When TiNiIrPt (space group Pmmm) is calculated with r2SCAN, the reflectivity for light of wavelength 450 nm is 66 %, the reflectivity for light of wavelength 550 nm is 66 %, the reflectivity for light of wavelength 633 nm is 63 % and the reflectivity for light of wavelength 650 nm is 63 %.
We ran r²SCAN+rVV10 on C₁₂H₁₄O₂S (space group P2₁) and found that its occupation n_3p per S atom is 2.8 and its normalized first moment of the occupied S 3p projected density of states about the VBM is -4.59 eV.